Simulation summary

We ran r²SCAN ΔSCF on r²SCAN+rVV10 geometries on a C atom (bonded to 3 H and C; 1.6 Å above the adsorbate-free surface's top heavy atom) of intact adsorbed C2H6 on Ru(0001), with a quarter layer of O in hcp hollows (2×2) (coverage 0.99 per nm²) (remark: not checked against measurements) and found that its core-level C 1s binding-energy shift (relative to C bonded to 3 H and C in gaseous C2H6, after adding the adsorbate-free surface's work function) is -1.41 eV, its initial-state part of the C 1s shift (relative to C bonded to 3 H and C in gaseous C2H6, after adding the adsorbate-free surface's work function) is 1.41 eV and its final-state (screening) part of the C 1s shift (relative to C bonded to 3 H and C in gaseous C2H6, after adding the adsorbate-free surface's work function) is -2.82 eV.

When a C atom (in C6H18HfN3; bonded to 3 H and N; one of 6 alike) of the adsorbed product of the step O-H* + Hf(NMe2)4 → O-Hf(NMe2)3* + HNMe2 on amorphous HfO2 with 6.7 OH per nm² (coverage 0.84 per nm²) is calculated with PBEsol ΔSCF on r²SCAN+rVV10 geometries (remark: not checked against measurements; one small patch, and a learned potential made the glass; the product may have lower forms), the core-level C 1s binding-energy shift (relative to C bonded to 3 H and N in gaseous Hf(NMe2)4) is -0.80 eV.

When a C atom (in a molecule with no bond to the surface; bonded to 2 H, O and C; C-O 1.44 Å, C-C 1.51 Å) of intact adsorbed (3-aminopropyl)triethoxysilane on amorphous SiO$_2$ surface at a coverage of 4.1 OH per nm² (coverage 0.69 per nm²) is calculated with r²SCAN ΔSCF on r²SCAN+rVV10 geometries (remark: not checked against measurements; one small patch, and a learned potential made the glass; the surface is metastable, as it has a lower form), the core-level C 1s binding-energy shift (relative to C bonded to 2 H, O and C in gaseous APTES) is 0.12 eV, the initial-state part of the C 1s shift (relative to C bonded to 2 H, O and C in gaseous APTES) is 0.86 eV and the final-state (screening) part of the C 1s shift (relative to C bonded to 2 H, O and C in gaseous APTES) is -0.74 eV.

We ran HSE06 ΔSCF on r²SCAN+rVV10 geometries on a C atom (bonded to H and 2 C, and to Al of the surface; one of 2 alike) of intact adsorbed MgCp2 on clean (0001)-oriented α-Al$_2$O$_3$ surface (coverage 0.73 per nm²) (remark: not checked against measurements; partly dissociated, with a bond stretched by over 18%) and found that its core-level C 1s binding-energy shift (relative to C bonded to H, 2 C and Mg in gaseous MgCp2) is -0.96 eV.

When a C atom (in CH3; bonded to 3 H, and to Si of the surface) of reacted AlMe3 (split into C2H6AlF (with F from the slab, on F) and CH3 (on Si)) on fluorine-passivated Si(100)-2×1 surface with a single F on every dimer atom (coverage 0.85 per nm²) is calculated with HSE06 ΔSCF on r²SCAN+rVV10 geometries (remark: not checked against measurements; other products may be lower), the core-level C 1s binding-energy shift (relative to C bonded to 3 H and Al in gaseous AlMe3) is 0.53 eV.

We ran r²SCAN ΔSCF on r²SCAN+rVV10 geometries on a C atom (bonded to 3 F and C; one of 2 alike) of intact adsorbed hexafluoroacetylacetone (enol) on bare RuAl(110) (coverage 1.00 per nm²) (remark: not checked against measurements) and found that its core-level C 1s binding-energy shift (relative to C bonded to 3 F and C in gaseous Hhfac, 1.32, 1.34, 1.35 and 1.54 Å from its heavy neighbours, after adding the adsorbate-free surface's work function) is -2.47 eV, its initial-state part of the C 1s shift (relative to C bonded to 3 F and C in gaseous Hhfac, 1.32, 1.34, 1.35 and 1.54 Å from its heavy neighbours, after adding the adsorbate-free surface's work function) is -0.27 eV and its final-state (screening) part of the C 1s shift (relative to C bonded to 3 F and C in gaseous Hhfac, 1.32, 1.34, 1.35 and 1.54 Å from its heavy neighbours, after adding the adsorbate-free surface's work function) is -2.20 eV.

When a C atom (in C8H24N4Ta; bonded to 3 H and N; one of 8 alike) of reacted Ta(NMe2)5 (split into C8H24N4Ta (on Mo and O) and C2H6N (on Mo)) on Mo(110)-(2×1) with 0.5 ML of O in threefold hollow sites (coverage 0.89 per nm²) is calculated with r²SCAN ΔSCF on r²SCAN+rVV10 geometries (remark: not checked against measurements; other products may be lower), the core-level C 1s binding-energy shift (relative to C bonded to 3 H and N in gaseous Ta(NMe2)5, after adding the adsorbate-free surface's work function) is -0.36 eV, the initial-state part of the C 1s shift (relative to C bonded to 3 H and N in gaseous Ta(NMe2)5, after adding the adsorbate-free surface's work function) is 1.71 eV and the final-state (screening) part of the C 1s shift (relative to C bonded to 3 H and N in gaseous Ta(NMe2)5, after adding the adsorbate-free surface's work function) is -2.07 eV.

We ran HSE06 ΔSCF on an added C atom (bonded to 1 C at 1.37 Å and 2 Si at 1.78 to 1.79 Å; 6.4 Å into the 4H-SiC from the interface) at interstitial C (charge 0; spin moment 2 μB; 6.4 Å into the 4H-SiC from the interface) in a stack of heterostructure of SiO$_2$ on 4H-SiC with (11-20) substrate orientation (remark: atoms' shifts narrowly missed their lab check; one small model of the interface; the mean of any spin-split line) and found that its core-level C 1s binding-energy shift (relative to the mean line inside the 4H-SiC without the defect) is -0.35 eV.

When a C atom (in C4H13N2Si; bonded to 3 H and N; one of 4 alike) of reacted SiH(NMe2)3 (split into C4H13N2Si (on Al and N) and C2H6N (on Al)) on clean AlN(10-10) surface (coverage 1.08 per nm²) is calculated with r²SCAN ΔSCF on r²SCAN+rVV10 geometries (remark: not checked against measurements; other products may be lower), the core-level C 1s binding-energy shift (relative to C bonded to 3 H and N in gaseous SiH(NMe2)3) is -0.22 eV, the initial-state part of the C 1s shift (relative to C bonded to 3 H and N in gaseous SiH(NMe2)3) is 0.81 eV and the final-state (screening) part of the C 1s shift (relative to C bonded to 3 H and N in gaseous SiH(NMe2)3) is -1.03 eV.